DFT results

| Crystal | System | Method | Remark | Result |
|---|---|---|---|---|
| O vacancy with 2 N in place of 2 O beside it near the interface of orthorhombic HfO2(100) on amorphous SiO2 | d = 0.3 Å from interface 1, in the o-HfO₂ region | hybrid DFT (HSE06) | one site in one model; the defect moves or rebonds away from this site | net spin magnetic moment in charge state 0 0.00 μB |
| gallium vacancy near the interface of HfO₂ with the (0001) surface of GaN | 6.1 Å inside GaN from its Ga-polar (0001) interface with HfO₂ (interface 1), bonded to 4 N | hybrid DFT (HSE06) | one site in one model | net spin magnetic moment in charge state -3 0.00 μB; minimum nitrogen–nitrogen separation across the vacancy in the -3 charge state 3.45 Å |
| C on Si's site near the interface of nitrided SiO2 on the polar faces of 4H-SiC | 1.9 Å into the amorphous SiO₂ film, measured from interface 2 (C-polar (0001̄) surface of 4H-SiC in contact with nitrided SiO₂), site with 4-fold coordination to O | hybrid DFT (HSE06) | one site in one model | net spin magnetic moment in charge state 0 0.00 μB; shortest bond distance from the C atom, to a neighbouring O, charge state 0 1.377 Å; IAO partial charge on C (charge state 0) 0.79 e |
| V_O close to the interface in SiO₂/Si(001) model 3 | d = 4.2 Å from interface 1 into a-SiO₂, local coordination 2 × Si | hybrid DFT (HSE06) | one site in one model | net spin magnetic moment in charge state +1 1 μB; minimum silicon–silicon separation across the vacancy in the +1 charge state 4.51 Å; maximum Hirshfeld spin moment on a single atom (Si), charge state +1 0.67 μB |